DFT results

Formula; Symmetry; Case; Functional; Remark; Result
one F atom replacing one Sc atom 2.6 Å under the Sc-terminated (010) face of ScSi; -; axes c < a < b, F relaxes off the site; RPBE on rescaled rev-vdW-DF2 geometries; the same calculation in rev-vdW-DF2 missed its lab check on pure metals; "ΔE for host + HF(g) → host with F replacing one Sc + ½ H2(g) + Sc(s) 2.49 eV; energy change on moving the impurity to this site from an equivalent site 4.8 Å below the surface -0.09 eV"
pyridine adsorbed on Si(111), with one Cl on each top Si atom; -; coverage 0.87 per nm², intact; r²SCAN+rVV10; -; "E_def(surface) 0.00 eV; adsorbate distortion energy 0.00 eV; interaction energy of adsorbate and substrate frozen in their adsorbed geometries -0.31 eV; non-local van der Waals contribution to the adsorption energy -0.22 eV"
gas-phase reaction AgCl(C2Me2) → AgCl + butyne; -; C2Me2: 2-butyne, butyne: 2-butyne; a collision-limit estimate on r²SCAN-D4//PBE0-D3(BJ); not checked against measurements; "log10 of the upper-bound first-order rate constant (s⁻¹) in the high-pressure limit at 200 °C 2.4; log10 of the upper-bound first-order rate constant (s⁻¹) in the high-pressure limit at 300 °C 4.9; log10 of the upper-bound first-order rate constant (s⁻¹) in the high-pressure limit at 400 °C 6.7"
electron-induced dipolar dissociation of gaseous SnO(OH) into O⁻ and Sn(OH)⁺; -; -; CCSD(T)//ωB97X-D3(BJ); not checked against measurements; E_th (thermochemical, 0 K) 8.82 eV
clean Ru(0001); -; reaction CF3C2H4SH → C3H4F3S* + H* (by C-H scission), 1.01 nm² cell; r²SCAN+rVV10; this method missed its lab check on barriers; "activation energy from the adsorbed state 0.57 eV; TS energy relative to separated reactants -1.37 eV"
O vacancy with added 2 H near the interface of amorphous Al2O3 on β-Ga2O3(-201); -; 1.1 Å into the β-Ga2O3 from interface 1; HSE; "one site in one model; not checked against measurements"; binding energy (positive if bound) relative to 2 separate atoms of interstitial H 4.3 Å into the β-Ga2O3 (Fermi level at the CBM of β-Ga2O3) 0.01 eV
Cl-substituted a-Al2O3 (initially bare, 5.4 O nm⁻² replaced, 2 Cl for each); -; reaction O(surface) + 2 HCl(g) → 2 Cl(surface) + H2O(g), 1.11 nm² cell; RPBE//r²SCAN+rVV10; "not checked against measurements; a rebuilt layer, which a real surface needn't reach; one patch of a glass that a learned potential made"; "coverage-averaged reaction energy, 0 → this coverage -0.47 eV; mean reaction energy between 2.7 nm⁻² and this coverage 0.12 eV"
HfO2; Pca21; interstitial Fe, in the lowest form on its migration path; r²SCAN; "a rival form or path lies close; the supercell may bias an open shell's anisotropy; not checked against measurements"; "lowest principal value of the defect elastic dipole, q = +3, Fermi energy at the valence-band maximum (expansion positive) 12.6 eV; P_2 (principal elastic dipole components ordered P_1 ≤ P_2 ≤ P_3, positive = expansive), q = +3, E_F = E_VBM 16.4 eV; largest principal value of the elastic dipole tensor in charge state +3 with the Fermi level at the VBM (positive for lattice expansion) 36.9 eV"
pristine GaN(10-10) after adsorption of 3.0 HF/nm²; -; 0.99 nm² cell; rev-vdW-DF2//r²SCAN+rVV10; -; modification-induced vacuum level shift, measured against the potential deep inside the slab 1.10 eV
non-crystalline In–Ga–Zn oxide with [In]:[Ga]:[Zn] = 2:2:1; -; "In atom (bonded to 5 O; 2.73 Å from the defect) at interstitial H (charge +1; as a hydroxyl; nearest metals Ga at 2.3 Å, Ga at 2.5 Å, Zn at 2.6 Å, In at 2.7 Å and Zn at 3.2 Å)"; r²SCAN; "not checked against measurements; a learned potential made the glass; without the cell's charged background, about 0.2 eV higher per unit of positive charge; with the core hole its sign may differ"; "initial-state In 1s core-level shift (CLS) from the mean In binding energy in the defect-free film 0.14 eV; initial-state In 1s core-level shift (CLS) from the same atom's binding energy in the pristine structure 0.14 eV"
OH on the TiN(111) surface passivated by a complete layer of NH where the next N layer would be; -; coverage 1.08 per nm², intact; RPBE; "an idealized termination; a bond of the surface opens"; closest bonding distance of adsorbate O to surface Ti 1.85 angstrom
a-TiO2 with a surface OH coverage of 4.1 per nm²; -; "MoO2Cl2 adsorbed on a full inhibitor layer of trimethoxy(propyl)silane (bound by Si(nPr)(OMe)3 + H* → SiC5H13O2* + CH4O; 2.0 per nm²), less one molecule per cell,, 1.46 nm² cell"; HSE06-D3(BJ)//r²SCAN+rVV10; "not checked against measurements; one patch of a glass that a learned potential made"; adsorption energy for molecular (undissociated) adsorption, negative if favourable -1.47 eV
interstitial O in amorphous In-Ga oxide (In:Ga = 1:1); -; at a site where it rests at charge 0 as a peroxide ion, with O bonded to Ga at 1.92 Å, In at 2.27 Å, and O bonded to Ga at 1.91 Å, Ga at 2.05 Å; HSE06 (relaxed in HSE06); "a learned potential made the glass; not checked against measurements, and a related check on crystals missed; the RPA puts such levels lower in energy; one site in one model"; transition level (2−/0) below E_c 0.69 eV
non-crystalline In–Ga–Zn oxide with [In]:[Ga]:[Zn] = 2:1:3; -; "In atom (bonded to 5 O; 3.03 Å from the defect) at interstitial H (charge +1; as a hydroxyl; nearest metals Zn at 2.5 Å, In at 2.7 Å, In at 2.7 Å, In at 2.7 Å and Zn at 2.9 Å)"; r²SCAN; "not checked against measurements; a learned potential made the glass; includes a lasting rearrangement of the glass; without the cell's charged background, about 0.2 eV higher per unit of positive charge; with the core hole its sign may differ"; "initial-state In 1s core-level shift (CLS) from the mean In binding energy in the defect-free film 0.03 eV; initial-state In 1s core-level shift (CLS) from the same atom's binding energy in the pristine structure 0.10 eV"
SiI2(CH3)2(a) → SiI(CH3)2(a) + I(a) on the Cu(111) facet; -; -; harmonic transition-state theory on RPBE//rev-vdW-DF2; an adsorbate has partly split; log10 of the reverse rate constant in s⁻¹ at 300 °C, per site at unit coverages -1.2
monoclinic ZrO2; P21/c; Te on O's site, on the O site with 4 Zr neighbours at a mean 2.21 Å, net spin 1 μB at charge +3 and 0 μB at charge +2, in a metastable form at charge +2; DD-r²SCAN; "it has rearranged away from the named sites; one charge is never the lowest (negative U)"; "triple donor level (2+/3+) above E_v 2.81 eV; triple donor level (2+/3+) below E_c 3.20 eV"
low-density non-crystalline InGaZnO4 (mass density 5.53 g/cm³); -; "In atom (with a share of the trapped electrons; neighbours O at 2.15, 2.16, 2.21 and 2.23 Å; nearest metal In at 2.89 Å; 2.04 Å from the defect) at an O vacancy (charge 0; the missing O was bonded to 2 In and 1 Ga; nearest metals In at 1.9 Å, In at 2.0 Å, Ga at 2.9 Å, Zn at 3.9 Å and Zn at 4.0 Å)"; r²SCAN ΔSCF; "not checked against measurements; a learned potential made the glass"; core-electron binding energy shift ΔCEBE of In 3d from the In mean in the defect-free film -0.29 eV
otherwise clean Si0.75Ge0.25 (001) surface with its 2×1 reconstruction; -; reaction Cl* + H* → HCl(g) (recombinative desorption) at the two atoms of one dimer (Si-Cl and Si-H), 2.41 nm² cell; transition-state theory on HSE06-D3(BJ)//r²SCAN+rVV10; "r2SCAN+rVV10 missed its lab check on barriers; a higher saddle may lie on the way; one random arrangement of the alloy; the products lie above the transition state; the saddle may be that of another motion; the surface rearranged as it relaxed"; "log10 k (k in s⁻¹) at 400 °C -3.9; log10 k (k in s⁻¹) at 600 °C 0.4; log10 k (k in s⁻¹) at 800 °C 3.0; log10 k (k in s⁻¹) at 1000 °C 4.9"
the gas-phase ligand exchange AlCl3 + SiH(CH3)3 → AlHCl2 + SiCl(CH3)3; -; -; transition-state theory with Eckart tunneling on PBE0-D3(BJ)//ωB97X-D3(BJ); not checked against measurements; "log10 k at 100 °C (high-pressure limit, k in cm³ molecule⁻¹ s⁻¹) -18.8; log10 k at 200 °C (high-pressure limit, k in cm³ molecule⁻¹ s⁻¹) -17.9; log10 k at 300 °C (high-pressure limit, k in cm³ molecule⁻¹ s⁻¹) -17.3; log10 k at 400 °C (high-pressure limit, k in cm³ molecule⁻¹ s⁻¹) -16.8"
non-crystalline In–Ga–Zn oxide with [In]:[Ga]:[Zn] = 1:1:2; -; "In atom (bonded to 4 O and 1 H; to 5 O without the defect; 1.90 Å from the defect) at an O vacancy holding one H (charge +1; as H on metal; the missing O was bonded to 1 In and 3 Zn; nearest metals Zn at 1.8 Å, In at 2.1 Å, Zn at 2.3 Å, Zn at 2.5 Å and Zn at 3.6 Å)"; HSE06 on r²SCAN geometries; "such values missed their lab check, which had only other elements; a learned potential made the glass"; ¹¹⁵In quadrupolar coupling constant C_Q 182 MHz
dissociative electron capture by W(NH2)3 in the gas phase giving W(NH2)2 + NH2⁻; -; -; ωB97M-V//ωB97X-D3(BJ); "not checked against measurements; a ground state's spin is unsure"; E_th (thermochemical, 0 K) 3.51 eV
a-Ga2O3; -; "Ga atom (neighbours O at 1.83, 1.86, 1.88 and 1.95 Å; nearest metal Ga at 3.00 Å; 1.92 Å from the defect) at an O vacancy (charge +2; the missing O was bonded to 4 Ga; nearest metals Ga at 1.9 Å, Ga at 2.1 Å, Ga at 2.4 Å, Ga at 2.6 Å and Ga at 3.1 Å)"; LAK ΔSCF on r²SCAN geometries; "not checked against measurements; a learned potential made the glass; without the cell's charged background, about 0.2 eV higher per unit of positive charge"; core-electron binding energy shift ΔCEBE of Ga 2p from the Ga mean in the defect-free film 0.43 eV
the gas-phase dissociative ionization e⁻ + Ga(allyl)Me2 → Ga(allyl)Me + CH3⁺ + 2 e⁻; -; -; CCSD(T)//ωB97X-D3(BJ); not checked against measurements; E_th (thermochemical, 0 K) 13.03 eV
Co at the Σ9 (221)[1-10] symmetric tilt grain boundary in fcc Rh; -; substituting for Rh 2.4 Å from the boundary plane, one solute atom per 0.87 nm²; r²SCAN; this method missed its lab check; E_seg vs. substitutional solute in bulk Rh (E_seg < 0: segregation favored) 0.03 eV
SiCl(OH)⁻ + O dissociation channel of electron attachment to an isolated SiOCl(OH) molecule; -; -; r²SCAN-D4//ωB97X-D3(BJ); not checked against measurements; E_th (thermochemical, 0 K) 5.11 eV
(101)-oriented α-cristobalite SiO2 with a single-silanol surface concentration of 4.9 × 10¹⁴ cm⁻²; -; "C atom (in a molecule with no bond to the surface; bonded to 3 H and C) of intact adsorbed MeCHO, coverage 0.61 per nm²"; PBEsol ΔSCF on r²SCAN+rVV10 geometries; "its lab check passed, but had no case like this; at best metastable, as a reacted form is lower"; C 1s core-level binding energy (CLBE, from the surface's pre-adsorption vacuum level, aligned to one measured peak) 291.39 eV
amorphous In-Zn mixed oxide with a molar In-to-Zn ratio of 1:3; -; "Zn atom (bonded to 4 O; 3.85 Å from the defect) at an O vacancy (charge +2; the missing O was bonded to 1 In and 3 Zn; nearest metals Zn at 2.0 Å, Zn at 2.3 Å, In at 2.6 Å, Zn at 2.7 Å and Zn at 3.3 Å)"; HSE06 on r²SCAN geometries; "such values missed their lab check; a learned potential made the glass; the sign means little, as η is near 1"; ⁶⁷Zn NQCC (C_Q) 15.8 MHz
titanium disilicide; Fddd, No. 70; diffusion of interstitial Pt, axes a < b < c; optB86b-vdW on r²SCAN geometries; not checked against measurements; "barrier to long-range 3D migration 1.17 eV; transition-state solution energy of Pt, highest saddle, vs. elemental bulk Pt 2.69 eV"
zinc-blende Ge0.5Si0.5; -; substitutional vanadium on the Si site, ordered model, charge -1, 2 unpaired electrons, no free-carrier scattering, 1e20 defects/cm³; PBEsol (partly with r²SCAN force constants) + T-matrix and Boltzmann transport; "the same calculation in r2SCAN missed its lab check on dopants that give free carriers; leaves out scattering by the defect's spin or reorientation; from a small supercell, whose images affect the defect strongly; the real, disordered material conducts heat much less well"; "defect contribution to the mean phonon scattering rate at 0.5 THz 0.046 ns⁻¹; defect contribution to the mean phonon scattering rate at 1 THz 0.89 ns⁻¹; defect contribution to the mean phonon scattering rate at 1.5 THz 7.4 ns⁻¹; defect contribution to the mean phonon scattering rate at 2 THz 160 ns⁻¹; defect contribution to the mean phonon scattering rate at 3 THz 92 ns⁻¹; defect contribution to the mean phonon scattering rate at 4 THz 75 ns⁻¹"
reaction 3 AlH3(N(CH3)3)(g) + MoF6(g) → Mo(s) + 3 AlHF2(g) + 3 N(CH3)3(g) + 3 H2(g); -; -; r²SCAN+rVV10//rev-vdW-DF2; this method missed its lab check, putting depositions too far uphill; "ZPE-uncorrected reaction energy (electronic energies only) -4.87 eV; Gibbs reaction energy at 200 °C, all gases at 1 bar each -8.54 eV; Gibbs reaction energy at 300 °C, all gases at 1 bar each -9.24 eV; Gibbs reaction energy at 400 °C, all gases at 1 bar each -9.95 eV"
gallium arsenide; -; substitutional Cl on the As site, in its lowest form at each charge; HSE; a charge isn't stable at this strain; strain-induced change in formation energy of the defect in charge state 0, most favourable orientation, (001) biaxial strain of +2% -165 meV
oxygen interstitial close to the amorphous SiO2/amorphous InGaZnO4 interface; -; 1.1 Å into the amorphous InGaZnO4 from interface 2, bonded to 3 In at charge +2, bonded to 1 Ga + 2 Zn at charge -2; HISS; "one site in one model; the defect moves or rebonds away from this site; the same calculation in HSE06 missed its lab check"; thermodynamic transition level ε(+1/0) relative to the valence band maximum of amorphous InGaZnO4 1.66 eV